Calculated properties

* MgLaZn2Cd (space group I-4m2), on the lattice of MgLaZn2In: r²SCAN (ρλ)_c 13.87 10⁻¹⁶ Ω m²
* hcp Cd: r²SCAN (ρλ)_c 12.30 10⁻¹⁶ Ω m²
* NiCo2Si2 (space group P3m1, #156), constrained to the NiCo2Ge2 lattice: GGA-PBEsol (ρλ)_c 18.05 10⁻¹⁶ Ω m²
* W4Ag (space group I4/mmm, #139): r²SCAN (ρλ)_c 11.29 10⁻¹⁶ Ω m²
* Cu2Sn (space group P4/nmm): r²SCAN (ρλ)_c 9.587 10⁻¹⁶ Ω m²
* Hf3TaRh2 (space group P4/mmm): r²SCAN (ρλ)_c 46.42 10⁻¹⁶ Ω m²
* Au2SnIn (space group Fm-3m): GGA-PBEsol (ρλ)_c 7.292 10⁻¹⁶ Ω m²
* BaAgZnAs2 (space group I-4m2, #119), constrained to the BaCuZnAs2 lattice: GGA-PBEsol (ρλ)_c 15.46 10⁻¹⁶ Ω m²
* HfNbO4 (space group I-4m2), at 8 GPa: GGA-PBEsol (ρλ)_c 39.45 10⁻¹⁶ Ω m²
* RhPdZnGa (space group P4mm, #99): r²SCAN (ρλ)_c 20.21 10⁻¹⁶ Ω m²
* Sr2Ag (space group I4/mmm, #139): r²SCAN (ρλ)_c 17.73 10⁻¹⁶ Ω m²
* Zn2ScPd3 (space group P4/mmm, #123), constrained to the Mg2ScPd3 lattice: GGA-PBEsol (ρλ)_c 9.535 10⁻¹⁶ Ω m²
* ZrLiAg (space group P4/nmm): r²SCAN (ρλ)_c 22.35 10⁻¹⁶ Ω m²
* ordered BaMg1.5Zn0.5 (space group R-3m, #166): GGA-PBEsol (ρλ)_c 12.34 10⁻¹⁶ Ω m²
* SrIn5 (space group P6/mmm): GGA-PBEsol (ρλ)_c 16.92 10⁻¹⁶ Ω m²
* ordered Ga0.4Al0.6 (space group R-3m, #166): GGA-PBEsol (ρλ)_c 4.903 10⁻¹⁶ Ω m²